DFT results

At the scalar-relativistic MP2 level, the C–I pair (neutral atoms, isolated) (lowest-lying state found, central collision (b = 0), energy in the centre-of-mass frame) (remark: not checked against measurements) shows a closest-approach distance at 1 eV of 1.552 Å, a closest-approach distance at 3 eV of 1.487 Å, a closest-approach distance at 10 eV of 1.349 Å, a closest-approach distance at 30 eV of 1.161 Å, a closest-approach distance at 100 eV of 0.900 Å and a closest-approach distance at 300 eV of 0.656 Å.
At the rev-vdW-DF2 level, SiFI2* → SiFI* + I* on the Si-terminated (10-11) surface of hexagonal MoSi2 (remark: the surface itself rearranges) shows a breaking Si-I bond distance at the TS of 3.00 Å, an abs(ν_imag) at the TS, rigid slab of 118 1/cm, a net adsorbate charge at the transition state from Bader analysis of -0.44 e and a ΔE_ZPE‡ for the forward reaction of 0.00 eV.
At the DD-r2SCAN level, the Os interstitial (Os_i) in diamond cubic silicon (M_tot = 1 μ_B at q = +1, M_tot = 2 μ_B at q = 0) shows a (0/+) CTL above the VBM of 0.29 eV and a donor ionization energy (0/+) of 0.85 eV. In the lab, Si (Fd-3m) shows a defect level above the valence band of 0.3 eV (for Os, donor, probably interstitial).
According to DFT (r2SCAN), monoclinic (P21/c) ZrO2 with Y on 6.25% of the cation sites and Ta on 6.25% of the cation sites (stress-free, one quasi-random Zr28Y2Ta2O64 cell) has a mean strain-clamped static permittivity, electronic plus ionic of 20.5, a minimum principal static dielectric constant (clamped, constant strain) of 16.7, a median principal value of the static relative permittivity tensor, constant strain of 21.6 and an ε_max^S (static, largest principal value) of 23.3.
According to r2SCAN+rVV10, the tetragonal P42/nmc phase of HfO2 with 6.25% of its cations replaced by Sr, one adjacent cation plane after another along the c axis of the polar phase, and 3.12% of its O atoms removed for charge neutrality (fully relaxed Hf30Sr2O62 supercell) (remark: not checked against measurements; the tetragonal cell is distorted, and is tetragonal only on average) has a calculated band gap (counting any defect levels) of 4.61 eV.
At the DFT (r2SCAN) level, a Zn atom (bonded to 4 O at 1.90 to 2.06 Å) in a-InGaZnO4 obtained at a quenching rate of 3 K ps⁻¹ (sample 5, generated by quenching, no defect introduced) (remark: such values missed their lab check; a learned potential made the glass) shows a ⁶⁷Zn quadrupolar coupling constant C_Q of -17.1 MHz and an EFG tensor asymmetry of 0.82.
According to rev-vdW-DF2//r2SCAN+rVV10, dicarbonyl(cyclopentadienyl)cobalt adsorbed on a full inhibitor layer of aniline (bound by aniline → C6H6N* + ½ H2; 1.9 per nm²) on Ru (0001), bare (1.57 nm² of surface per supercell) (remark: not checked against measurements) has an energy of molecular adsorption, with negative values meaning bound of -2.85 eV.
At the ωB97M-V//r2SCAN+rVV10 level, the reaction Ba(acac)* + F* + Sn(acac)2(g) → Ba(acac)2* + SnF(acac)(g) at a top Ba atom (originally bonded to 7 F) on BaF2 (111) (periodic surface cell, 1.48 nm² in area) (remark: not checked against measurements) shows a ΔE of ligand uptake of -0.12 eV.